DFT results

compound & space group & method & result \\
\hline
Mg2PdPt & I4/mmm, tetragonal & r2SCAN meta-GGA & absorptive part of the interband relative permittivity at 3 eV 9.1; absorptive part of the interband relative permittivity at 5 eV 4.4 \\
ScMg2Sn & P4/mmm, tetragonal & r2SCAN meta-GGA & absorptive part of the interband relative permittivity at 0.5 eV 23; absorptive part of the interband relative permittivity at 0.75 eV 23; absorptive part of the interband relative permittivity at 1 eV 21; absorptive part of the interband relative permittivity at 1.25 eV 18; absorptive part of the interband relative permittivity at 1.5 eV 17; absorptive part of the interband relative permittivity at 2 eV 18 \\
Ti4C2AsS & P-6m2 & r2SCAN meta-GGA & absorptive part of the interband relative permittivity at 0.5 eV 46; absorptive part of the interband relative permittivity at 0.75 eV 35; absorptive part of the interband relative permittivity at 1 eV 31; absorptive part of the interband relative permittivity at 1.25 eV 27; absorptive part of the interband relative permittivity at 1.5 eV 21; absorptive part of the interband relative permittivity at 2 eV 19 \\
Co3NiB4 & Pm & r2SCAN meta-GGA & absorptive part of the interband relative permittivity at 3 eV 9.2; absorptive part of the interband relative permittivity at 5 eV 11 \\
La2Cu7Ga3 & P2/m, monoclinic & r2SCAN meta-GGA & absorptive part of the interband relative permittivity at 3 eV 9.7; absorptive part of the interband relative permittivity at 5 eV 9.0 \\
Ca2Mg3Zn4 & Cmce, orthorhombic & r2SCAN meta-GGA & absorptive part of the interband relative permittivity at 0.5 eV 112; absorptive part of the interband relative permittivity at 0.75 eV 58; absorptive part of the interband relative permittivity at 1 eV 41; absorptive part of the interband relative permittivity at 1.25 eV 33; absorptive part of the interband relative permittivity at 1.5 eV 27; absorptive part of the interband relative permittivity at 2 eV 14 \\
LaZr2 & Cmcm, orthorhombic & r2SCAN meta-GGA & absorptive part of the interband relative permittivity at 3 eV 13; absorptive part of the interband relative permittivity at 5 eV 5.7 \\
Nb6NiC4 & Cmcm, orthorhombic & r2SCAN meta-GGA & absorptive part of the interband relative permittivity at 0.5 eV 85; absorptive part of the interband relative permittivity at 0.75 eV 58; absorptive part of the interband relative permittivity at 1 eV 42; absorptive part of the interband relative permittivity at 1.25 eV 34; absorptive part of the interband relative permittivity at 1.5 eV 26; absorptive part of the interband relative permittivity at 2 eV 21 \\